RPBE//rev-vdW-DF2 gives HCHO* → CH2* + O*, Al/Cu-terminated θ-CuAl2(101) (remark: not checked against measurements) a ΔE_rxn (species adsorbed separately) of -1.03 eV.
rev-vdW-DF2//r²SCAN+rVV10 gives the reaction PH2C(CH3)3(g) → PH2* + C(CH3)3* (dissociative adsorption; PH2 goes to the Ge rest atom and C(CH3)3 to the Ge adatom) at an adatom and the nearest rest atom (bare Ge and bare Ge) on clean Ge(111)-2×2 with adatoms (1.66 nm² cell) (remark: not checked against measurements; other bonds change too) a reaction energy ΔE, separated reactants → product of -0.87 eV.
RPBE//r²SCAN+rVV10 gives the reaction O-H* + O-Ni(acac)* → (O)2Ni* + Hacac (later ligand exchange; following O-H* + Ni(acac)2 → O-Ni(acac)* + Hacac; the grafted Ni is bonded to one O, one OH and one Si of the surface) on amorphous SiO2 with 4.1 OH per nm² (1.45 nm² cell) (remark: not checked against measurements; a second program differs on some of this step's energies; a structure isn't fully relaxed; one patch of a glass that a learned potential made) a surface reaction energy excluding product desorption of 0.67 eV.
HSE06-D3(BJ)//r²SCAN+rVV10 predicts that the reaction SiCl2(g) → SiCl2* (addition to dangling bonds; the Si atom bridges the two sites) at the two atoms of one dimer (bare Si and bare Si) on otherwise H-terminated 3C-SiC(001)-(2×1) surface (1.52 nm² simulation cell) (remark: not checked against measurements) has a reaction energy ΔE, separated reactants → product of -3.06 eV.
RPBE//rev-vdW-DF2 gives the reaction CH3CH(CH3)O* → CH3CHCH3* + O* on Si/Ti-terminated Ti5Si3(0001) (remark: not checked against measurements; the program warned about an electronic state; an adsorbed atom has sunk below the surface) a ΔE_rxn (species adsorbed separately) of -1.71 eV.
rev-vdW-DF2 gives SiH3CH3* → SiH2CH3* + H* on Ru/Si-terminated CsCl-type RuSi(110) with 14.4 Si/nm² preadsorbed (periodic surface cell of 0.97 square nanometres) (remark: not checked against measurements; the surface itself rearranges) a ΔE_rxn (species adsorbed separately) of -0.38 eV.
rev-vdW-DF2 gives the reaction Hf(CH3)(Cp)* → Hf(CH3)* + (Cp)* on Si-terminated HfSi(210) (axes b < c < a) (remark: this method puts whole depositions too far uphill) a ΔE_rxn (species adsorbed separately) of 1.43 eV.
r²SCAN+rVV10 predicts that the reaction O-H* + WF6 → O-WF5* + HF (first ligand exchange) on AlN(10-10), with one OH on each top Al and one H on each top N (0.93 nm² cell) (remark: not checked against measurements) has a net reaction energy including product desorption, from separated reactants to separated products of -0.48 eV, an energy of the adsorbed products relative to the separated reactants, before desorption of -1.26 eV and an energy needed to release the adsorbed product into the gas phase of 0.78 eV.
RPBE//rev-vdW-DF2 predicts that *CH2C(CH)CH2 → *CH2C(C)CH2 + *H on NiAl(100) (Al-terminated) (remark: not checked against measurements) has a ΔE_rxn (species adsorbed separately) of 0.50 eV.
RPBE//rev-vdW-DF2 gives the dissociation of adsorbed SiH2I2 into adsorbed SiH2I and I on the Cl-covered, Si-terminated CoSi2(111) surface (9.0 Cl nm⁻²) (periodic surface cell of 1.12 square nanometres) (remark: not checked against measurements; the surface itself rearranges; the layer rearranges into a higher form than its reference, and a lower one may exist; may include a further rebuilding of the surface) a ΔE_rxn (species adsorbed separately) of 3.36 eV.
rev-vdW-DF2 predicts that the reaction cyclo[CH2CH2CH2CHCH]* → cyclo[CH2CH2CHCHCH]* + H* on Mo/N-terminated β-Mo2N(001) (remark: not checked against measurements) has a ΔE_rxn (species adsorbed separately) of -0.47 eV.
rev-vdW-DF2 predicts that SiH3Cl(ads) → SiH2Cl(ads) + H(ads) on Si-terminated NbSi2(10-12), CH3O-precovered at 7.8 nm⁻² (periodic surface cell of 1.53 square nanometres) (remark: not checked against measurements; the surface itself rearranges; an adsorbed state may be short-lived; it may split as it lands) has a ΔE_rxn (species adsorbed separately) of 0.01 eV.